[CCSD(T)//ωB97X-D3(BJ)] the gas-phase dissociative ionization e⁻ + HfCl2(OMe) → HfCl2 + OCH3⁺ (rearranged) + 2 e⁻ (remark: not checked against measurements; spin-contaminated): thermochemical onset at 0 K = 12.42 eV
[r²SCAN] Sb-substituted wurtzite AlN (4.17% cation-site substitution), σ = 0, single SQS configuration, Al46Sb2N48: static dielectric tensor component ε11 = ε22 at constant strain (3 ∥ c) = 8.45, ε33^S (static) = 10.95